Calculated properties

Within DFT-r2SCAN, a (010) slab of NiCo$_{4}$Ru (space group Amm2) (5.0 Å thick film) is found to have a density of states N(E) averaged over approximately E$_{F}$ ± 0.2 eV of 0.834 states/eV per atom, a spin polarisation near the Fermi level of -55.93 % and a maximum site-projected spin moment of 2.170 μ_B. A (100) slab of Pt$_{2}$FeV (space group Pmmn) (4.3 Å thick film) was studied in DFT-PBEsol (remark: doubtful), where its density of states N(E) averaged over approximately E$_{F}$ ± 0.2 eV equals 1.022 states/eV per atom, its spin polarisation near the Fermi level equals -27.19 % and its maximum site-projected spin moment equals 2.825 μ_B. Within DFT-r2SCAN, a (001) film of Sc$_{2}$Ti$_{2}$CBi$_{2}$ (thickness: approx. 15 Å, indexing: ordered cell, substitution: Lu for outermost Sc) is found to have a density of states N(E) averaged over approximately E$_{F}$ ± 0.2 eV of 0.651 states/eV per atom. Within DFT (LDA), a (100) slab of IrBa$_{2}$O$_{4}$ (space group I4/mmm) (8.0 Å thick film) is found to have a density of states N(E) averaged over approximately E$_{F}$ ± 0.2 eV of 0.850 states/eV per atom.